Calculated properties

tetragonal CdMn2Si (space group P4/mmm, no. 123) by DFT (PBEsol) => lowest optical phonon at the zone centre (negative if imaginary) 113.0 cm⁻¹
orthorhombic LaNi4Sn (space group Cmmm, no. 65) by DFT (r2SCAN) => density of states within about 0.2 eV of the Fermi level 0.734 states/eV per atom
Ca2Cu2SbAs (space group P-6m2) by DFT (PBEsol) => elastic constant C33 70.45 GPa, elastic constant C44 34.79 GPa, Poisson's ratio (Hill average) 0.240, longitudinal speed of sound in a polycrystal 4.678 km/s, transverse speed of sound in a polycrystal 2.737 km/s, elastic Debye temperature 327.6 K
CuHg2GaTe3S (space group Cm), +3.6% biaxial strain in the (001) plane by DFT (PBEsol) => lowest optical phonon at the zone centre (negative if imaginary) 34.14 cm⁻¹
rhombohedral Cs3SbTe3 (space group R3m, no. 160) by DFT (PBEsol) => electron effective mass 0.43 m_e
chalcopyrite In0.5Ga0.5P (space group I-42d, no. 122) by DFT (r2SCAN) => formation energy -0.44 eV/atom
rhombohedral ordered Mg0.5Cd0.5S (space group R3m, no. 160), at 1.5 GPa by HSE12 => calculated band gap 3.37 eV
rhombohedral AuCZr2 (space group R-3m, no. 166) by DFT (r2SCAN) => density 9.504 g/cm³, mean distance to the nearest neighbour 2.480 Å, lattice constant a 3.352 Å, lattice constant c 21.09 Å, mean distance from the Zr site to its 3 nearest neighbours 2.322 Å